We ran r²SCAN on the magnesium recoil atom in MgO (space group No. 225) (184-atom simulation box at 0 K, individual trajectory at recoil energy 74 eV, 6 bonded O neighbours, impulse along [-1 -0.88 -0.23] at 42° to the direction towards one of them, Mg atom 2.9 Å forward along the recoil axis and 0.6 Å off it) (remark: not checked against measurements; may depend on the cell's size, as an interstitial ended nearer an image of its vacancy) and found that its stored energy E_stored of the displacement damage after structural relaxation is 10.02 eV.
When the gallium recoil atom in GaP (space group No. 216) (PKA bonded to 4 P, 144-atom supercell, T = 0 K, recoil about 3° off [111] and 3° from the direction to a bonded neighbor, impact parameter 0.1 Å with the P atom 2.4 Å ahead, single trajectory at a PKA energy of 14.3 eV) is calculated with HSE06 on r2SCAN geometries (remark: not checked against measurements), the stored energy E_stored of the displacement damage after structural relaxation is 7.21 eV.
When the oxygen recoil atom in InGaZnO4 (layered, Ga/Zn-ordered structure, axes b < a < c, bonded to 2 Ga and 2 Zn, 182-atom cell at 0 K, kicked about 3° off [010], 33° from pointing at a bonded neighbour, on a line that passes 0.2 Å from the O atom 3.3 Å ahead, one trajectory after a recoil of 17.2 eV) is calculated with RPBE on r2SCAN geometries (remark: not checked against measurements), the stored energy E_stored of the displacement damage after structural relaxation is 5.29 eV.
When the gallium recoil atom in GaSb (space group No. 216) (144-atom simulation box at 0 K, individual trajectory at recoil energy 11.9 eV, 4 bonded Sb neighbours, impulse along [1 1 0.17] at 28° to the direction towards one of them, Ga atom 4.3 Å forward along the recoil axis and 0.5 Å off it) is calculated with RPBE on r2SCAN geometries (remark: not checked against measurements), the stored energy E_stored of the displacement damage after structural relaxation is 3.90 eV.
When the arsenic recoil atom in AlAs (space group No. 216) (PKA bonded to 4 Al, 144-atom supercell, T = 0 K, recoil about 3° off [100] and 52° from the direction to a bonded neighbor, impact parameter 1.9 Å with the Al atom 4.3 Å ahead, single trajectory at a PKA energy of 13.1 eV) is calculated with r²SCAN (remark: not checked against measurements), the stored energy E_stored of the displacement damage after structural relaxation is 5.72 eV.
We ran r²SCAN on the oxygen recoil atom in SiO2 (low-quartz structure, struck atom bound to 2 Si, 0 K box of 180 atoms, launched with 35.7 eV of kinetic energy ca. 3° off the [10-10] direction and 28° off a direct hit on a bonded atom, Si lying 1.4 Å ahead at a lateral offset of 0.8 Å, one simulation) (remark: not checked against measurements) and found that its stored energy E_stored of the displacement damage after structural relaxation is 5.16 eV.
When a recoiling S atom in MoS2 (2H polytype, bonded to 3 Mo, 150-atom cell at 0 K, at r2SCAN+rVV10's lattice, kicked about 3° off the line of one of its bonds, away from that neighbour, 98° from pointing at a bonded neighbour, 133° from the c axis, on a line that passes 0.2 Å from the S atom 4.8 Å ahead, one trajectory after a recoil of 9.09 eV) is calculated with r²SCAN (remark: not checked against measurements), the stored energy E_stored of the displacement damage after structural relaxation is 6.01 eV.
When the nitrogen recoil atom in BN (space group No. 216) (PKA coordinated by 4 B, 184-atom supercell, 0 K, recoil about 3° off [100] and 52° from the direction to a bonded neighbor, impact parameter 0.2 Å with the N atom 3.6 Å ahead, single trajectory, PKA energy 29.7 eV) is calculated with RPBE on r2SCAN geometries (remark: not checked against measurements), the stored energy E_stored of the displacement damage after structural relaxation is 15.26 eV.
When a recoiling Al atom in AlSb (space group F-43m) (bonded to 4 Sb, 144-atom cell at 0 K, kicked about 3° off [111], 3° from pointing at a bonded neighbour, on a line that passes 0.1 Å from the Sb atom 2.7 Å ahead, one trajectory after a recoil of 13.1 eV) is calculated with PBEsol on r2SCAN geometries (remark: not checked against measurements), the stored energy E_stored of the displacement damage after structural relaxation is 3.82 eV.